When tetrakis(dimethylamido)titanium adsorbed on a full inhibitor layer of bis(dimethylamino)dimethylsilane (bound by SiMe2(NMe2)2 + H* → SiC4H12N* + C2H7N; 2.1 per nm²) on amorphous SiO$_2$ with 4.1×10¹⁴ OH/cm² (in-plane cell area 1.45 nm², pressure of the gas 10 Pa) is calculated with transition-state theory on ωB97M-V//r2SCAN+rVV10 (remark: not checked against measurements; one patch of a glass that a learned potential made; the slab has a lower form; with estimated vibrations), the log10(θ) at adsorption-desorption equilibrium for the intact molecule, 250 °C, reactions ignored is -8.1.

We ran transition-state theory on optB88-vdW//r2SCAN+rVV10 on tetrakis(dimethylamido)hafnium adsorbed on a full inhibitor layer of isopropanol (bound by iPrOH → C3H7O* + ½ H2; 3.8 per nm²), less one molecule per cell, on bare Ru(0001) (1.57 nm² cell, gas at 10 Pa) (remark: not checked against measurements; it binds more strongly between the inhibitors; rates may be too high at low temperature; the inhibitors move aside, over an unknown barrier; with estimated vibrations) and found that its log10(θ) at adsorption-desorption equilibrium for the intact molecule, 250 °C, reactions ignored is -14.2.

We ran transition-state theory on ωB97M-V//r2SCAN+rVV10 on GeH4 adsorbed on amorphous Al$_2$O$_3$ with 7.2×10¹⁴ OH/cm² (in-plane cell area 1.11 nm², pressure of the gas 10 Pa) (remark: not checked against measurements; includes a surface proton's move; one patch of a glass that a learned potential made; the slab has a lower form) and found that its log10(θ) at adsorption-desorption equilibrium for the intact molecule, 250 °C, reactions ignored is -6.7.

When bis(cyclopentadienyl)ruthenium adsorbed on bare W(110) surface (in-plane cell area 1.13 nm², pressure of the gas 10 Pa) is calculated with transition-state theory on optB88-vdW//r2SCAN+rVV10 (remark: not checked against measurements; crowded by its periodic images; the adsorbed molecule has a nearly broken bond), the log10(θ) at adsorption-desorption equilibrium for the intact molecule, 250 °C, reactions ignored is 0.0.

When tricarbonyl(cycloheptatriene)molybdenum adsorbed on bare Cu(111) surface (in-plane cell area 0.88 nm², pressure of the gas 10 Pa) is calculated with transition-state theory on rev-vdW-DF2//r2SCAN+rVV10 (remark: this method missed its lab check on desorption; the adsorbed molecule has a nearly broken bond), the log10(θ) at adsorption-desorption equilibrium for the intact molecule, 250 °C, reactions ignored is -6.5.

We ran transition-state theory on r2SCAN+rVV10 on (cyclopentadienyl)tris(dimethylamido)hafnium adsorbed on a full inhibitor layer of trichloro(propyl)silane (bound by Si(nPr)Cl3 + H* → SiC3H7Cl2* + HCl; 2.6 per nm²) on NH$_2$/NH-terminated amorphous Si$_3$N$_4$ (4.3 NH$_2$/nm², 4.3 NH/nm²) (in-plane cell area 1.16 nm², pressure of the gas 10 Pa) (remark: not checked against measurements; one patch of a glass that a learned potential made; the slab has a lower form; with estimated vibrations) and found that its log10(θ) at adsorption-desorption equilibrium for the intact molecule, 250 °C, reactions ignored is -8.5.

We ran transition-state theory on rev-vdW-DF2//r2SCAN+rVV10 on (cyclopentadienyl)tris(dimethylamido)hafnium adsorbed on a full inhibitor layer of hexafluoroacetylacetone (enol) (bound by Hhfac + OH* → C5HO2F6* + H2O; 2.5 per nm²) on amorphous HfO$_2$ with 6.7×10¹⁴ OH/cm² (in-plane cell area 1.19 nm², pressure of the gas 10 Pa) (remark: not checked against measurements; one patch of a glass that a learned potential made; with estimated vibrations) and found that its log10(θ) at adsorption-desorption equilibrium for the intact molecule, 250 °C, reactions ignored is -10.3.